- Ga₄SeS₃, 2D sheet, uniaxial strain of -0.8% in the sheet plane, transverse to the shortest primitive vector: r2SCAN transverse strain in the plane 0.197 %